Computed values

PdNi3Sn3 (No. 8)
functional: PET-OMat-S (machine-learned potential)
bulk modulus B: 108 GPa

Zn5HgTe6 (No. 1)
functional: PET-OMAD-S (machine-learned potential)
bulk modulus B: 51 GPa

ZnAuSb (P63mc)
functional: MACE-MPA-0 (machine-learned potential)
bulk modulus B: 60 GPa

Sc3TiSn2N2 (No. 156)
functional: PBEsol
bulk modulus B: 126 GPa